First-principles data

We ran r2SCAN on the Ta4PtZn2(0001) surface (space group P6_222, No. 180) and found that its specific surface energy is 2.5 J/m2.
When the NaHfPd6(101) surface (space group P4/mmm, No. 123) is calculated with r2SCAN, the specific surface energy is 1.6 J/m2.
We ran r2SCAN on the Cd16Be3SnS20(100) surface (space group I-4, No. 82) (remark: perhaps lowered by a distortion) and found that its specific surface energy is 0.6 J/m2.
We ran r2SCAN on the Sc4Hf3O12(1-20) surface (space group P-1, No. 2) and found that its specific surface energy is 1.2 J/m2.
We ran r2SCAN on the RbCeSnSe4(100) surface (space group P4/nbm, No. 125) and found that its specific surface energy is 0.2 J/m2.
We ran r2SCAN on the (11-1) surface of LaPtAuSn2 (space group P21/m) (remark: perhaps lowered by a distortion) and found that its specific surface energy is 1.0 J/m2.
When the Y5Os4Ge10(110) surface (space group P4/mbm, No. 127) (alternative termination) is calculated with r2SCAN, the specific surface energy is 1.5 J/m2.
When the (111) surface of sodium cuprate(III) (NaCuO2) (space group P2_1/c, No. 14) is calculated with r2SCAN+U+rVV10, the specific surface energy is 1.0 J/m2.
We ran r2SCAN on the (10-10) surface of Mo2GaN (space group P63/mmc) and found that its specific surface energy is 1.4 J/m2.
We ran r2SCAN+rVV10 on the Li3AlP2(010) surface (space group Cmce, No. 64) and found that its specific surface energy is 0.8 J/m2.
We ran r2SCAN on the (111) surface of Si2(CN2)N2 (space group Aea2) (remark: may be polar) and found that its specific surface energy is 1.7 J/m2.
We ran r2SCAN on the HfGe2N4(110) surface (space group P4_122, No. 91) and found that its specific surface energy is 1.4 J/m2.